[r2SCAN meta-GGA] Zr2CoIr2CuAl2 (No. 115): magnetic moment per atom = 0.00 μ_B/atom
[r2SCAN+rVV10] LaSn2S4 (Cmcm): 3p-projected electron count per S site in the occupied bands = 4.6, S 3p-band center vs. EF (occupied states) = -3.32 eV